[r2SCAN] Mg diffusion within the Σ5 symmetric tilt grain boundary with (310) boundary plane and [001] tilt axis in fcc Rh (remark: this method missed its lab check): segregation energy, E_seg, with respect to the most stable bulk site in Rh (negative for attraction) = -0.48 eV
[RPBE] La diffusion along the Rh(111)/Al-terminated α-Al₂O₃(0001) coincidence interface, matched at 3:1 surface cells, rotated by 30°, Al2O3 strained by -2.2% and -2.2% (remark: the same calculation in r2SCAN missed its lab check; an idealized interface; the cell's two interfaces act on each other across the thin layer): segregation energy, E_seg, with respect to the most stable bulk site in Rh (negative for attraction) = -3.11 eV
[r2SCAN] interfacial diffusion of Pt along the Ti-terminated Rh(111)–TiN(111) coincidence boundary, matched at 16:13 surface cells, rotated by 13.9°, TiN strained by -0.4% and -0.4% (remark: this method missed its lab check; an idealized interface; metastable, as the host can rebuild around the defect): segregation energy, E_seg, with respect to the most stable bulk site in Rh (negative for attraction) = -0.32 eV
[r2SCAN] interphase-boundary diffusion of P along coincidence-matched Rh(111)/O-terminated α-quartz SiO₂(0001), matched at 13:4 surface cells, rotated by 13.9°, SiO2 strained by -1.5% and -1.5% (remark: this method missed its lab check; an idealized interface; metastable, as the host can rebuild around the defect): segregation energy, E_seg, with respect to the most stable bulk site in Rh (negative for attraction) = -1.74 eV